Calculated properties

Formula  Space group  System  Method  Remark  Result  measured
AlCl3  Pm-3m  -  r2SCAN  -  electron effective mass 0.25 m_e  -
InAlPAs(11-20) surface  R3m  12.2 Å film  PBE+D3(BJ)  -  ionization potential 5.02 eV  -
TaSiC2  R3m  (11-20) surface, 8.0 Å film  r2SCAN  -  density of states within about 0.2 eV of the Fermi level 0.217 states/eV per atom  -
CoNiAs2(010) surface  Pnnm  12.5 Å film  r2SCAN  doubtful: it includes the strain energy of another functional's geometry  surface energy 1.02 J/m2  -
CoNi4(001) surface  C2/m  15.7 Å film  r2SCAN  doubtful: it includes the strain energy of another functional's geometry  surface energy 2.60 J/m2  -
VCoAg(100) surface  Imm2  5.9 Å film  PBE  doubtful  mean distance to the nearest neighbour 2.343 Å; distance between the film's outermost nuclei 5.094 Å; shortest distance between two atoms 2.221 Å  -
IrRu2NiGe2(001) surface  P-4m2  6.2 Å film  PBE  -  work function 4.49 eV  -
Ta2NbN3  Pmc21  -  BLYP  -  density of states within about 0.4 eV of the Fermi level 0.128 states/eV per atom  -
alpha-Ti  P63/mmc  neutral monovacancy, under +2.4% of biaxial strain in the (0001) plane, 36-atom cell, from the pure elements  GFN1-xTB (tight binding)  -  formation energy 0.53 eV  Ti (P63/mmc): vacancy formation energy = 1.27 eV
zinc-blende BP(110) surface  F-43m  4.8 Å film  PBEsol  -  work function 5.86 eV  -
TaMoN2  P-6  -  PBEsol  -  bulk modulus 319 GPa  -
CoCuAl2  Cmmm  Au at the Cu position (next to 6 Al and 4 Co), 1 in 9  PET-OMat-S (machine-learned potential)  -  substitution energy 0.07 eV  -
CoNiSi4  C2/m  -  optB88-vdW  doubtful: it includes the strain energy of another functional's geometry  formation energy -0.34 eV/atom  -
MoSSe  Cm  -  PBE+D3(BJ)  -  formation energy -0.85 eV/atom  -
HfTi4N5  R-3m  neutral vacant N site (site 1 of 3), 40-atom cell  PBEsol  -  density of states within about 0.4 eV of the Fermi level 0.394 states/eV per atom  -
Pt2Ni2GeSi(11-20) surface  P3m1  3.9 Å film  SevenNet-l3i5 (machine-learned potential)  -  surface energy 1.32 J/m2  -